HSE06 gives neutral antisite Au on the K sublattice (AuK) in Au₂Cs₃KP₂ [Pm] (32-atom supercell, elemental reference states) (remark: doubtful: it includes the strain energy of another functional's geometry) a formation enthalpy of 1.1 eV. r2SCAN predicts that Ge substituting for Al (next to 8 Al and 4 V) in TaVAl6 [P4/mmm] (16.7% Ge) has a DOS within ~0.4 eV of E_F of 0.426 states/eV per atom. r2SCAN predicts that the (0 1 0) face of ClCuI [P1̄] (11.7 Å thick film) has a DOS within ~0.2 eV of E_F of 1.165 states/eV per atom. MACE-MPA-0 (machine-learned potential) predicts that a neutral Si-on-Mg antisite in Mg3RhAl3Si2 [P31m] (54-atom cell, from the pure elements) has a formation enthalpy of 1.0 eV. PET-OMAD-S (machine-learned potential) predicts that the (1 0 1) face of InIr₄Sc₅ [P4/mmm] (9.2 Å thick film) has a surface energy γ of 2.1 J/m². PBEsol predicts that an Al-for-Ge substitution (AlGe) (site 2 of 7) in Ge₆Sn [Imm2] (site fraction 1/24) (remark: doubtful: it relaxed to a cell whose proportions differ from the given one's by over 8%) has a DOS within ~0.4 eV of E_F of 0.141 states/eV per atom. r2SCAN predicts that Ir₃Mg₂Ta₂ [R3̄m] has a DOS within ~0.4 eV of E_F of 0.341 states/eV per atom. PBEsol gives Si3CO8 [C2] a mixing energy relative to SiO₂ and CO₂ in the P1 structure of 40.95 meV atom⁻¹.